α-cristobalite SiO$_{2}$(101) surface with 4.9 single silanol groups per nm², band of the antisymmetric deformation of CH3 bonded to Si (6 modes per cell) at the reacting site before the step O-SiMe3* + MgCp2 → O-Mg(C5H5)* + Si(C5H5)Me3 (earlier: SiMe3(NMe2) binds at O-H and loses NMe2 as HNMe2), 1.6 nm² per periodic cell by rev-vdW-DF2 (remark: such values missed their lab check in r2SCAN+rVV10) => intensity-weighted ⟨ν̃_harm⟩ 1414 cm^-1